Calculated properties

According to DFT-PBEsol, scandium diffusion along the (11-21)[1-100] symmetric tilt grain boundary in hexagonal close-packed ruthenium (remark: the same calculation in r2SCAN missed its lab check) has a Q ∥ [1-100] (incl. any defect formation) of 3.47 eV, a Q ∥ [11-2-6] (incl. any defect formation) of 3.47 eV, an activation energy difference relative to bulk diffusion, along the easiest direction of -1.61 eV and an activation enthalpy of s·δ·Dgb relative to volume diffusion, lowest-energy direction of -2.22 eV. At the RPBE//rev-vdW-DF2 level, the reaction Ir(hfac)(CO)2* → Ir(hfac)(CO)* + CO* on Ir(100) (hfac: hexafluoroacetylacetonate) (remark: the barrier may be too low, as DFT didn't follow the whole path; it probably has a faster way to split) shows an activation energy from the adsorbed reactant of 0.12 eV and an apparent activation energy relative to the gas-phase reactant of -0.84 eV. At the r2SCAN+rVV10//rev-vdW-DF2 level, the reaction Ta(CH3)3Cl2* → Ta(CH3)2Cl2* + CH3* on Al-terminated Al3Ta(110) precovered with 17.2 H per nm² (1.4 nm² cell) (remark: the same calculation in rev-vdW-DF2 missed its lab check on clean surfaces' barriers; the surface itself rearranges; the layer rearranges into a higher form than its reference, and a lower one may exist; the search may have missed a lower arrangement of the layer; may include a further rebuilding of the surface; only an estimate, as no saddle converged; DFT didn't follow the whole path; the clean surface's value is doubtful; it binds differently on the clean surface) shows a change in apparent activation energy relative to the clean surface, both measured from the gas phase of 0.40 eV. According to DFT-HSE06, the sulfur–oxygen complex (S_Ge–O_i) in diamond-cubic Ge [Fd-3m] (at the measured lattice, charge +2, Cs symmetry, local vibrational mode: the highest of 3, an asymmetric Ge-O-Ge stretch) has a vibrational wavenumber in the harmonic approximation using a cell with 64 sites and a single k point of 879 1/cm. According to r2SCAN on r2SCAN+rVV10 geometries, an N atom (bonded to 3 F, and to Ti of the surface) of intact adsorbed NF3 on bare anatase TiO2(101) (coverage 0.86 per nm²) (remark: at best metastable, as a reacted form is lower) has a Q_Bader of N (ground state) of 0.84 e. According to optB86b-vdW on r2SCAN geometries, an interstitial cadmium atom in Ti3SiC2 [P6_3/mmc] (remark: not checked against measurements; it pushes an atom of Si off its site) has a Cd defect formation energy (reference: elemental bulk Cd) of 2.49 eV. According to transition-state theory on r2SCAN on r2SCAN+rVV10 geometries, one H2 molecule in ZrSiO4 (amorphous) (remark: not checked against measurements; a learned potential made the glass; uncertain by an order of magnitude or more; a real film may be far more permeable) has a decadic logarithm of the gas permeability coefficient in mol/(m s Pa), low-concentration limit, 25 °C, median of 5 model cells of -33.2, a decadic logarithm of the gas permeability coefficient in mol/(m s Pa), low-concentration limit, 200 °C, median of 5 model cells of -25.7, a decadic logarithm of the gas permeability coefficient in mol/(m s Pa), low-concentration limit, 400 °C, median of 5 model cells of -21.9 and a decadic logarithm of the gas permeability coefficient in mol/(m s Pa), low-concentration limit, 900 °C, median of 5 model cells of -18.2. According to optB88-vdW//rev-vdW-DF2, the decomposition of MoBr* to Mo* and Br* on the (110) surface of Mo3Si, Si-terminated and precovered with 14.8 Si per nm² (1.35 nm² cell) (remark: the same calculation in rev-vdW-DF2 missed its lab check on clean surfaces' barriers; the layer has a lower arrangement that the search missed; the surface itself rearranges; the layer rearranges into a higher form than its reference, and a lower one may exist) has a change in apparent activation energy relative to the clean surface, both measured from the gas phase of -0.43 eV. According to DFT-PBEsol, beryllium interstitial migration in α-quartz GeO2 [P3_121] (path: the lowest for long-range travel along one line, charge +2) (remark: not checked against measurements) has an activation energy for migration of 0.50 eV, a volume of migration, defined as +∂Em/∂p of 1.3 Å³, a dE_m/dε for in-plane biaxial strain, (001) plane (ε > 0 in tension) of -8 meV/%, a lowest (signed) strain coefficient of the migration energy among orientations, under uniaxial tension along [100] of -9 meV/% and a max. dE_m/dε over orientations (uniaxial stress ∥ [100], tensile ε > 0) of 7 meV/%. At the HSE06 on r2SCAN geometries level, an O atom (bonded to 3 In and 1 Zn; 3.66 Å from the defect) at an O vacancy (charge +2; the missing O was bonded to 3 In and 1 Zn; nearest metals In at 2.0 Å, Zn at 2.3 Å, In at 2.4 Å, In at 2.7 Å and In at 3.5 Å) in a-InZnO (In:Zn = 1:3) (remark: such values missed their lab check; a learned potential made the glass; includes a lasting rearrangement of the glass) shows an oxygen-17 quadrupolar coupling C_Q of -2.05 MHz. According to CCSD(T)//ωB97X-D3(BJ), the gas-phase dissociative ionization e⁻ + PGMEA → CH3OCH2C(CH3)OC(O)CH3⁺ + H + 2 e⁻ (parent molecule: 1-methoxy-2-propyl acetate) has a reaction threshold energy from thermochemistry at 0 K of 10.41 eV. At the DD-RSH-CAM level, a beryllium substitutional on arsenic in monoclinic As2Se3 [P2_1/c] (on the 4e site with 3 Se neighbours at a mean 2.42 Å) (remark: this method missed its lab check) shows a trap level Et − Ev (1+/1-) of 0.57 eV and a trap depth Ec − Et (1+/1-) of 1.59 eV. At the DFT-r2SCAN level, a Ga vacancy with added 3 H near the interface of Si3N4 on the polar faces of Al0.25Ga0.75N (3.2 Å into the Al0.25Ga0.75N from interface 1, the metal face, (0001), of Al0.25Ga0.75N against Si3N4) (remark: one site in one model; not checked against measurements) shows a binding energy (positive if bound) relative to 3 separate atoms of interstitial H 5.8 Å into the Al0.25Ga0.75N (Fermi level at mid-gap of Al0.25Ga0.75N) of 7.46 eV and a binding energy (positive if bound) relative to 3 separate atoms of interstitial H 5.8 Å into the Al0.25Ga0.75N (Fermi level at the CBM of Al0.25Ga0.75N) of 6.36 eV. At the HSE06 on r2SCAN geometries level, an O atom (bonded to 2 In and 2 Zn; 2.66 Å from the defect) at an O vacancy holding one H (charge +1; as H on metal; the missing O was bonded to 2 In and 1 Zn; nearest metals In at 2.1 Å, Zn at 2.5 Å, Zn at 2.6 Å, In at 2.7 Å and Zn at 3.2 Å) in non-crystalline In–Ga–Zn oxide with [In]:[Ga]:[Zn] = 2:1:2 (remark: such values missed their lab check; a learned potential made the glass) shows an oxygen-17 quadrupolar coupling C_Q of 2.86 MHz. At the LAK with a full core hole on r2SCAN geometries level, an O atom (neighbours Ga at 1.80 Å (which has 4 O), Ga at 1.82 Å (4 O), Zn at 1.96 Å (4 O)) in a-GaZnO (Ga:Zn = 1:5) (defect-free, quenched sample 1, 1 eV broadening, energy scale calibrated to ZnO's measured peak) (remark: not checked against measurements; a learned potential made the glass) shows an O K-edge absorption cross section at the 1st of 2 peaks of 1.20 Mb and a σ_abs at O K-edge peak 2 of 2 of 0.34 Mb. At the HISS level, V_O defect in the interface region of Si2N2O on Si(001) (4.0 Å into the amorphous Si2N2O from interface 1, at a site bonded to 2 Si) (remark: one site in one model; a metastable level in HSE06; the same calculation in HSE06 missed its lab check) shows an Et − Ev (+2/+1), Si of 0.43 eV. According to DD-r2SCAN, the magnesium–silicon complex (Mg_Si–Si_C) in 4H-SiC (on the quasi-cubic site of C and the quasi-cubic site of Si, net spin 0 μB at charge 0 and 1 μB at charge -1) has an acceptor ionization energy (0/1-) of 1.54 eV and a trap depth Ec − Et (0/1-) of 1.96 eV. According to HSE06//r2SCAN+rVV10, bare monoclinic WO3(001) (1.08 nm² cell) has a HOMO level of the slab's upper half relative to vacuum of -9.00 eV and a vacuum-referenced CBM projected on the upper half of the slab of -6.71 eV. According to LAK on r2SCAN geometries, an O atom (bonded to 2 In and 1 Ga; 3.80 Å from the defect) at interstitial H (charge -1; as a hydroxyl; nearest metals Ga at 2.5 Å, In at 2.6 Å, In at 2.7 Å, Ga at 2.8 Å and In at 3.5 Å) in a-InGaO (In:Ga = 2:1) (remark: such values missed their lab check; a learned potential made the glass; it may ionize in a larger cell; metals trap two of the electrons, and in HSE06 such forms are almost never as stable as charge +1; the sign means little, as η is near 1) has an oxygen-17 quadrupolar coupling C_Q of -4.43 MHz. At the PBE0-D3(BJ)//ωB97X-D3(BJ) level, the vapor-phase conversion of Ti(CH3)Cl3 and Zn(C2H5)2 into Ti(C2H5)(CH3)Cl2 and Zn(C2H5)Cl by exchange of ligands (remark: not checked against measurements; the saddle lies below the separated products; part of the path wasn't followed, so the barrier may be higher) shows a ΔH‡ (298 K, singlet, vs. separated reactants) of -2.7 kJ mol⁻¹. According to r2SCAN-D4//ωB97X-D3(BJ), the gas-phase silylation reaction Zr(N(CH3)2)4 + Si2H6 → Zr(N(CH3)2)3(SiH3) + SiH3N(CH3)2 (remark: not checked against measurements) has an enthalpy of the singlet transition state relative to the separated reactants at 298 K of 45.6 kJ mol⁻¹. At the r2SCAN-D4/SMD//B3LYP-D4 level, the aqueous cleavage of the W-N bond of WO2(OH)-NHWO2OH (a cluster model of the oxidised surface of a nitride of W) by HCl (3 further explicit waters, etchant at 1 mol/L, its parts already together, a path on which the metal first binds the new group) (remark: this method missed its lab check; includes the metal's uptake of water; the metal may hold too few waters; forms with a further bridge, which can be much lower, were left out) shows a ΔG of the reactant complex vs. separated reactants (25 °C) of -40.2 kJ mol⁻¹, a relative Gibbs energy of TS1 (W-Cl formation, 25 °C, separated reactants taken as zero) of -20.3 kJ mol⁻¹, a ΔG(separated reactants → intermediate) at 25 °C, with the bond still intact and a new ligand other than water on the metal of -51.0 kJ mol⁻¹, a ΔG of TS2 vs. separated reactants (W–N cleavage, 25 °C) of -31.3 kJ mol⁻¹ and a G_rel of the product complex (25 °C, reference: infinitely separated reactants) of -102.9 kJ mol⁻¹. According to PBE0-D3(BJ)//ωB97X-D3(BJ), the vapor-phase conversion of RhCl3 and SiH2Cl2 into RhHCl2 and SiHCl3 by exchange of ligands (remark: not checked against measurements; a ground state's spin is unsure) has an enthalpy of the singlet transition state relative to the separated reactants at 298 K of -83.5 kJ mol⁻¹. At the DFT-r2SCAN level, a Ga atom (bonded to 6 O; 3.41 Å from the defect) at an O vacancy holding two H (charge 0; as two H on metals; the missing O was bonded to 3 Ga; nearest metals Ga at 1.7 Å, Ga at 1.9 Å, Ga at 2.3 Å, Ga at 3.3 Å and Ga at 3.4 Å) in amorphous Ga-Zn oxide (Ga:Zn = 5:1) (remark: such values missed their lab check; a learned potential made the glass) shows a C_Q(⁷¹Ga) of 26.6 MHz and a η (EFG) of 0.26. At the DFT-r2SCAN level, H_i in a-In-Hf-Zn-O (In:Hf:Zn = 3:1:2) (145-atom sample no. 6) (remark: a learned potential made the glass; the activation energy is too high, to judge by measurements on In-Ga-Zn oxides; corrected for the glass's own relaxation) shows an Em (long-range, from the deepest site), q = +1 of 1.69 eV. According to PBEsol on HSE06 geometries, Ga on Al's site next to interstitial H in α-Al2O3 [R-3c] (charge 0, spin 1/2, about C3 symmetry, nucleus: O with 3 Al at 1.85 to 1.95 Å, 1 Ga at 1.93 Å and 1 H at 2.07 Å, 2.07 Å from the atom with the most spin, mean of 3 alike) (remark: this charge is never the stable one) has a ¹⁷O isotropic hyperfine coupling constant of -40.3 MHz, an anisotropic part b of the ¹⁷O hyperfine interaction (A∥ = a_iso + 2b) of -11.5 MHz, a ¹⁷O CQ of 2.47 MHz and an atomic spin population (Voronoi partitioning) of 0.066 electrons. According to r2SCAN+rVV10, an unsupported (111) thin film of fluorite-structured CeO2 (Fm-3m) with 5 cation layers (with 2 × (O added as a peroxide) on each face per 51 Å² cell) (remark: not checked against measurements) has a specific surface energy (mean of both faces, relative to the crystal and free O2 at 0 K) of 1.2 J/m2, an energy with respect to fluorite-type bulk (Fm-3m) and isolated O2 molecules at 0 K of 395.3 meV per cation, a peroxide formation energy per added O, referenced to the clean slab and O2 (negative = exothermic) of 0.297 eV, a magnitude of the vacuum potential step across the slab of 0.00 eV and an IE shift vs. bare film (from bulk Ev, avg. of both faces) of 0.80 eV. According to HSE06-D3(BJ)//r2SCAN+rVV10 with a ωB97M-V cluster correction, the reaction Al-O-H* + Sn(NMe2)4 → Al-O-Sn(NMe2)3* + HNMe2 (next cycle's ligand exchange; following O-H* + AlMe3 → O-AlMe2* + CH4 and then O-AlMe2* + H2O → O-AlMe(OH)* + CH4 and then O-AlMe(OH)* + H2O → O-Al(OH)2* + CH4; the grafted Al is bonded to one O and one OH of the surface) on (101)-oriented alpha-cristobalite SiO2 with a silanol number of 4.9 OH/nm2 (all single silanols) (1.63 nm² cell) (remark: not checked against measurements; the starting surface has a lower form) has an overall reaction energy ΔE (isolated reactants → isolated products) of -1.26 eV, a reaction energy from isolated reactants to adsorbed products (before desorption) of -1.99 eV and a gaseous product desorption energy of 0.73 eV. At the r2SCAN+rVV10 on r2SCAN geometries level, a single interstitial Ni atom in a-ZrSiO4 (mean over cells' lowest sites) (remark: not checked against measurements; a learned potential made the glass) shows a trap level Et − Ev (2+/1+) of 2.54 eV and a trap level Et − Ev (1+/0) of 3.13 eV. At the DFT-r2SCAN level, an In atom (neighbours O at 2.10, 2.18, 2.23, 2.27 and 2.37 Å; H at 1.74 Å; nearest metal Zn at 3.14 Å; 1.74 Å from the defect) at interstitial H (charge -1; as H on metal; nearest metals In at 1.7 Å, In at 1.8 Å, In at 2.7 Å, Zn at 3.4 Å and Zn at 3.6 Å) in amorphous In-Zn oxide (In:Zn = 5:1) (remark: not checked against measurements; a learned potential made the glass; usually not the lowest form at this charge; without the cell's charged background, about 0.2 eV higher per unit of positive charge; with the core hole its sign may differ) shows an initial-state ΔBE(In 1s) vs. the In mean in the defect-free film of 0.24 eV and an initial-state In 1s core-level binding energy shift relative to the same atom in the defect-free structure of -0.01 eV. According to HSE06 ΔSCF on r2SCAN+rVV10 geometries, a surface O atom (bonded to Hf, and to O of the adsorbate; 0.3 Å above the adsorbate-free surface's top heavy atom) beside intact adsorbed O3 on bare, unpassivated (001) surface of the monoclinic polymorph of HfO2 (coverage 0.95 per nm²) (remark: its lab check passed, but had no case like this; the surface is metastable, as it has a lower form; at best metastable, as a reacted form is lower; a bond of the surface opens; less sure, as electrons probably drifted into a level that the hole pulls down) has an O 1s binding energy (referenced to the vacuum level of the adsorbate-free surface, calibrated to one measured line) of 537.43 eV and an oxygen 1s core-electron binding energy shift (ΔCEBE) from the same level in the substrate of 1.38 eV. At the DD-PBE0 on HSE06 geometries level, Zr on Al's site next to a vacancy of Al in wurtzite AlN [P63mc] (charge -1, spin 1/2, about C1 symmetry, nucleus: Al with 4 N at 1.86 to 1.89 Å, 1.89 Å from the atom with the most spin) (remark: the sign means little, as η is near 1) shows a quadrupole coupling constant CQ(²⁷Al) of -4.38 MHz.